First-principles data

| Formula | Case | Functional | Remark | Result |
|---|---|---|---|---|
| gaseous SeOCl | name: chlorooxoselenium | binary-encounter-Bethe (BEB) theory on Hartree-Fock orbitals with an ωB97M-V threshold | not checked against measurements | peak total electron-impact ionization cross section 7.65 Å²; electron energy at the peak of the ionization cross section 76 eV |
| gaseous Ge(NH2)4 | name: tetraaminogermane | binary-encounter-Bethe (BEB) theory on Hartree-Fock orbitals with an ωB97M-V threshold | not checked against measurements | peak total electron-impact ionization cross section 13.4 Å²; electron energy at the peak of the ionization cross section 77 eV |
| gaseous SF3Cl | name: chlorotrifluorosulfur | binary-encounter-Bethe (BEB) theory on Hartree-Fock orbitals with an ωB97M-V threshold | - | peak total electron-impact ionization cross section 8.00 Å² |
| gaseous Si(OMe)2 | name: dimethoxosilicon | binary-encounter-Bethe (BEB) theory on Hartree-Fock orbitals with an ωB97M-V threshold | not checked against measurements | peak total electron-impact ionization cross section 11.3 Å²; electron energy at the peak of the ionization cross section 80 eV |
| gaseous TiF4(PMe3) | name: tetrafluoro(trimethylphosphine)titanium | binary-encounter-Bethe (BEB) theory on Hartree-Fock orbitals with an ωB97M-V threshold | not checked against measurements; Hartree-Fock's electronic state may differ from DFT's | peak total electron-impact ionization cross section 17.1 Å²; electron energy at the peak of the ionization cross section 93 eV |
| gaseous W(CO)3 | name: tricarbonyltungsten | binary-encounter-Bethe (BEB) theory on Hartree-Fock orbitals with an ωB97M-V threshold | not checked against measurements; Hartree-Fock's electronic state may differ from DFT's | peak total electron-impact ionization cross section 14.4 Å²; electron energy at the peak of the ionization cross section 80 eV |
| gaseous TiF4(NCMe) | name: (acetonitrile)tetrafluorotitanium | binary-encounter-Bethe (BEB) theory on Hartree-Fock orbitals with an ωB97M-V threshold | not checked against measurements; Hartree-Fock's electronic state may differ from DFT's | peak total electron-impact ionization cross section 11.7 Å²; electron energy at the peak of the ionization cross section 108 eV |
| gaseous FeI2(CO) | name: carbonyldiiodoiron | binary-encounter-Bethe (BEB) theory on Hartree-Fock orbitals with an ωB97M-V threshold | not checked against measurements; its ionization threshold is unsure; Hartree-Fock's electronic state may differ from DFT's | peak total electron-impact ionization cross section 15.7 Å²; electron energy at the peak of the ionization cross section 60 eV |
| gaseous As(OEt) | name: ethoxoarsenic | binary-encounter-Bethe (BEB) theory on Hartree-Fock orbitals with an ωB97M-V threshold | not checked against measurements | peak total electron-impact ionization cross section 10.5 Å²; electron energy at the peak of the ionization cross section 73 eV |
| gaseous Ir(EtCp)2 | name: bis(ethylcyclopentadienyl)iridium | binary-encounter-Bethe (BEB) theory on Hartree-Fock orbitals with an ωB97M-V threshold | not checked against measurements; Hartree-Fock's electronic state may differ from DFT's | peak total electron-impact ionization cross section 39.1 Å²; electron energy at the peak of the ionization cross section 73 eV |
| gaseous CoMe(CO)2 | name: dicarbonyl(methyl)cobalt | binary-encounter-Bethe (BEB) theory on Hartree-Fock orbitals with an ωB97M-V threshold | not checked against measurements; its ionization threshold is unsure; Hartree-Fock's electronic state may differ from DFT's | peak total electron-impact ionization cross section 10.7 Å²; electron energy at the peak of the ionization cross section 94 eV |
| gaseous Al(iBu)3 | name: triisobutylaluminium (TIBA) | binary-encounter-Bethe (BEB) theory on Hartree-Fock orbitals with an ωB97M-V threshold | not checked against measurements | peak total electron-impact ionization cross section 35.5 Å²; electron energy at the peak of the ionization cross section 72 eV |
| gaseous W(CO)5(NCMe) | name: (acetonitrile)pentacarbonyltungsten | binary-encounter-Bethe (BEB) theory on Hartree-Fock orbitals with an ωB97M-V threshold | not checked against measurements; its ionization threshold is unsure; Hartree-Fock's electronic state may differ from DFT's | peak total electron-impact ionization cross section 25.0 Å²; electron energy at the peak of the ionization cross section 84 eV |
| gaseous Rh(Me-amd)(C2H4) | name: (N,N'-dimethylacetamidinato)(ethylene)rhodium | binary-encounter-Bethe (BEB) theory on Hartree-Fock orbitals with an ωB97M-V threshold | not checked against measurements; Hartree-Fock's electronic state may differ from DFT's | peak total electron-impact ionization cross section 25.8 Å²; electron energy at the peak of the ionization cross section 76 eV |
| gaseous GeF4 | name: germanium tetrafluoride | binary-encounter-Bethe (BEB) theory on Hartree-Fock orbitals with an ωB97M-V threshold | its ionization threshold is unsure | peak total electron-impact ionization cross section 6.14 Å² |
| gaseous OsOCl4 | name: tetrachlorooxoosmium | binary-encounter-Bethe (BEB) theory on Hartree-Fock orbitals with an ωB97M-V threshold | not checked against measurements; its ionization threshold is unsure; Hartree-Fock's electronic state may differ from DFT's | peak total electron-impact ionization cross section 16.8 Å²; electron energy at the peak of the ionization cross section 78 eV |
| gaseous AsOBr2 | name: dibromooxoarsenic | binary-encounter-Bethe (BEB) theory on Hartree-Fock orbitals with an ωB97M-V threshold | not checked against measurements; its ionization threshold is unsure | peak total electron-impact ionization cross section 11.6 Å²; electron energy at the peak of the ionization cross section 68 eV |
| gaseous BF2(OH) | name: difluoro(hydroxy)borane | binary-encounter-Bethe (BEB) theory on Hartree-Fock orbitals with an ωB97M-V threshold | not checked against measurements | peak total electron-impact ionization cross section 4.86 Å²; electron energy at the peak of the ionization cross section 116 eV |
| gaseous NiFCl | name: chlorofluoronickel | binary-encounter-Bethe (BEB) theory on Hartree-Fock orbitals with an ωB97M-V threshold | not checked against measurements; Hartree-Fock's electronic state may differ from DFT's | peak total electron-impact ionization cross section 6.59 Å²; electron energy at the peak of the ionization cross section 92 eV |
| gaseous OsBr3 | name: osmium tribromide | binary-encounter-Bethe (BEB) theory on Hartree-Fock orbitals with an ωB97M-V threshold | not checked against measurements; Hartree-Fock's electronic state may differ from DFT's | peak total electron-impact ionization cross section 15.9 Å²; electron energy at the peak of the ionization cross section 66 eV |
| gaseous SeMeCl | name: chloro(methyl)selenium | binary-encounter-Bethe (BEB) theory on Hartree-Fock orbitals with an ωB97M-V threshold | not checked against measurements | peak total electron-impact ionization cross section 10.2 Å²; electron energy at the peak of the ionization cross section 66 eV |
| gaseous MoS | name: molybdenum monosulfide | binary-encounter-Bethe (BEB) theory on Hartree-Fock orbitals with an ωB97M-V threshold | not checked against measurements; its ionization threshold is unsure; Hartree-Fock's electronic state may differ from DFT's | peak total electron-impact ionization cross section 9.75 Å²; electron energy at the peak of the ionization cross section 59 eV |
| gaseous Hf(NMe2)(OH)2 | name: (dimethylamido)dihydroxohafnium | binary-encounter-Bethe (BEB) theory on Hartree-Fock orbitals with an ωB97M-V threshold | not checked against measurements; Hartree-Fock's electronic state may differ from DFT's | peak total electron-impact ionization cross section 16.0 Å²; electron energy at the peak of the ionization cross section 78 eV |
| gaseous ZnCl(O2CH) | name: chloro(formato)zinc | binary-encounter-Bethe (BEB) theory on Hartree-Fock orbitals with an ωB97M-V threshold | not checked against measurements | peak total electron-impact ionization cross section 9.75 Å²; electron energy at the peak of the ionization cross section 90 eV |
| gaseous Hf(NEt2)3 | name: tris(diethylamido)hafnium | binary-encounter-Bethe (BEB) theory on Hartree-Fock orbitals with an ωB97M-V threshold | not checked against measurements; Hartree-Fock's electronic state may differ from DFT's | peak total electron-impact ionization cross section 43.3 Å²; electron energy at the peak of the ionization cross section 74 eV |
| gaseous TaCl5(PMe3) | name: pentachloro(trimethylphosphine)tantalum | binary-encounter-Bethe (BEB) theory on Hartree-Fock orbitals with an ωB97M-V threshold | not checked against measurements; Hartree-Fock's electronic state may differ from DFT's | peak total electron-impact ionization cross section 30.2 Å²; electron energy at the peak of the ionization cross section 72 eV |
| gaseous TiCl3(NHtBu) | name: (tert-butylamido)trichlorotitanium | binary-encounter-Bethe (BEB) theory on Hartree-Fock orbitals with an ωB97M-V threshold | not checked against measurements; Hartree-Fock's electronic state may differ from DFT's | peak total electron-impact ionization cross section 23.9 Å²; electron energy at the peak of the ionization cross section 76 eV |
| gaseous TiFCl2 | name: dichlorofluorotitanium | binary-encounter-Bethe (BEB) theory on Hartree-Fock orbitals with an ωB97M-V threshold | not checked against measurements; Hartree-Fock's electronic state may differ from DFT's | peak total electron-impact ionization cross section 10.3 Å²; electron energy at the peak of the ionization cross section 77 eV |
| gaseous Te(OH) | name: hydroxotellurium | binary-encounter-Bethe (BEB) theory on Hartree-Fock orbitals with an ωB97M-V threshold | not checked against measurements | peak total electron-impact ionization cross section 6.72 Å²; electron energy at the peak of the ionization cross section 62 eV |
| gaseous Ru(NMe2)2 | name: bis(dimethylamido)ruthenium | binary-encounter-Bethe (BEB) theory on Hartree-Fock orbitals with an ωB97M-V threshold | not checked against measurements; Hartree-Fock's electronic state may differ from DFT's | peak total electron-impact ionization cross section 21.5 Å²; electron energy at the peak of the ionization cross section 76 eV |
| gaseous Ru(OH)4 | name: tetrahydroxoruthenium | binary-encounter-Bethe (BEB) theory on Hartree-Fock orbitals with an ωB97M-V threshold | not checked against measurements; Hartree-Fock's electronic state may differ from DFT's | peak total electron-impact ionization cross section 11.4 Å²; electron energy at the peak of the ionization cross section 97 eV |
| gaseous Hf(NMe2)2(NEtMe) | name: bis(dimethylamido)(ethylmethylamido)hafnium | binary-encounter-Bethe (BEB) theory on Hartree-Fock orbitals with an ωB97M-V threshold | not checked against measurements; Hartree-Fock's electronic state may differ from DFT's | peak total electron-impact ionization cross section 30.6 Å²; electron energy at the peak of the ionization cross section 74 eV |